Computed values

Task: estimate the PBE result for a (110)-cut slab of Al1 F4 Li1 (about 9 Å thick, with Cl for the outermost F).
Answer: calculated minimum direct energy gap 5.380 eV

Task: estimate the PBE result for the (11-20) surface of Al2BAs3 [P3m1] (3.8 Å film).
Answer: specific surface energy 0.41 J/m^2

Task: estimate the PBEsol result for the delta-HfN(110) surface (6.4 Å film) (remark: doubtful).
Answer: mean density of states in a window of roughly ±0.2 eV centred on EF 0.396 states/eV per atom

Q: What does PBE+D4 give for the (001) surface of carobbiite (KF) (5.3 Å film)?
A: The electron affinity is 0.76 eV.

Task: estimate the PBE result for a neutral Mo vacancy (site 1 of 2) in TaW2Mo2N5 [P3m1] (40-atom cell).
Answer: average outward displacement of the defect's nearest neighbors 0.013 Å and maximum host-atom displacement 0.128 Å

Task: estimate the HSE06 result for a freestanding sheet of 2H-WTe2 (3 layers).
Answer: electron affinity 3.60 eV

Q: What does rVV10 give for Pt1 S1 Se1 [#156]?
A: The mean density of states in a window of roughly ±0.4 eV centred on EF is 0.191 states/eV per atom.

Task: estimate the SevenNet-0 (machine-learned potential) result for Al1 Ca4 Li7 [#10].
Answer: bulk modulus 21 GPa

Task: estimate the PBE result for a (010) film of W2GeSi3 (about 12 Å thick ({110} on the underlying tetragonal axes), with Pt for the outermost Ge).
Answer: WF 4.74 eV

In the lab, HgTe (F-43m) shows an ionisation energy of 5.5 eV (photoelectric threshold).
Task: estimate the r2SCAN result for the zinc-blende HgTe(110) surface (13.8 Å film).
Answer: ionization potential 5.08 eV

Q: What does r2SCAN+rVV10 give for a freestanding sheet of Janus SnSSe (5 layers)?
A: The hole conductivity effective mass (directional harmonic mean) is 0.421 m0.

Task: estimate the PET-MAD-S 1.6 (machine-learned potential) result for the (110) surface of TaRe2 [I4/mmm] (8.9 Å film).
Answer: specific surface energy 2.84 J/m^2

Q: What does r2SCAN give for the (110) surface of rock-salt HfC [Fm-3m] (4.9 Å film)?
A: The mean density of states in a window of roughly ±0.2 eV centred on EF is 0.419 states/eV per atom.

Q: What does PET-OMat-S (machine-learned potential) give for Cd4HgSSe4 [R3m]?
A: The single-crystal elastic constant C44 is 13.23 GPa, the ν_VRH is 0.348, the longitudinal acoustic velocity (polycrystalline average) is 3.403 km/s, the polycrystalline transverse sound velocity is 1.644 km/s and the Debye temperature ΘD from the average sound velocity is 178.4 K.

Task: estimate the PET-OMat-S (machine-learned potential) result for neutral Cd on the In site in Cd1 Ga1 In1 O4 [#74] (28-atom cell, from the pure elements).
Answer: ΔEf 2.67 eV

Q: What does PBEsol give for a neutral C monovacancy in C1 Ge4 Si1 [#156] (24-atom cell)?
A: The mean density of states in a window of roughly ±0.4 eV centred on EF is 0.194 states/eV per atom.